Computed values

Formula & Case & Method & Remark & Result \\
\hline
non-crystalline SiO$_2$ with 4.1 surface OH groups per square nanometer & reaction O-[C4H12NSi]* + CoCp2 → O-Co(C5H5)* + [C4H12NSi]C5H5 (CoCp2 = bis(cyclopentadienyl)cobalt) at a full inhibitor layer of bis(dimethylamino)dimethylsilane (bound by SiMe2(NMe2)2 + H* → SiC4H12N* + C2H7N; 2.1 per nm²), less one molecule per cell,, slab cell with a surface area of 1.45 nm² & r2SCAN+rVV10 & not checked against measurements; from a constrained structure, not a true saddle; one patch of a glass that a learned potential made; the reference layer relaxed to a lower form; the slab has a lower form & E$_{TS}$ relative to the separated reactants 2.67 eV; activation energy E$_a$ referenced to the adsorbed state 3.34 eV \\
clean Ru(0001) & reaction [C6H15O3Si]* + Ru(PhEt)(Et-chd) → [C6H15O3Si]Ru(PhEt)* + Et-chd (Ru(PhEt)(Et-chd) = (1-ethyl-1,4-cyclohexadiene)(ethylbenzene)ruthenium) at a full inhibitor layer of trimethoxy(propyl)silane (bound by Si(nPr)(OMe)3 → SiC6H15O3* + ½ H2; 1.9 per nm²), less one molecule per cell,, slab cell with a surface area of 1.57 nm² & r2SCAN+rVV10 & not checked against measurements; from a constrained structure, not a true saddle; the constraint may raise the top & E$_{TS}$ relative to the separated reactants 2.07 eV; activation energy E$_a$ referenced to the adsorbed state 3.89 eV \\
amorphous Si$_3$N$_4$ with surface densities of 4.3 NH$_2$ and 4.3 NH per nm² & reaction [C6H5S]* + HfCl4 → Cl* + [C6H5S]HfCl3 at a full inhibitor layer of benzenethiol (bound by PhSH + NH2* → C6H5S* + NH3; 3.4 per nm²), slab cell with a surface area of 1.16 nm² & rev-vdW-DF2//r2SCAN+rVV10 & not checked against measurements; its edge-sharing tetrahedra may be unusually reactive; one patch of a glass that a learned potential made; the slab has a lower form & E$_{TS}$ relative to the separated reactants 1.67 eV; activation energy E$_a$ referenced to the adsorbed state 2.07 eV; reaction energy to the adsorbed products, relative to the separated reactants 0.28 eV; energy of the separated products relative to the separated reactants 0.57 eV \\
clean W(110) & reaction CoCp(CO)2 → C7H4CoO2* + H* (by C-H scission; CoCp(CO)2 = dicarbonyl(cyclopentadienyl)cobalt), slab cell with a surface area of 1.13 nm² & rev-vdW-DF2//r2SCAN+rVV10 & r2SCAN+rVV10 missed its lab check on barriers & E$_{TS}$ relative to the separated reactants -3.60 eV \\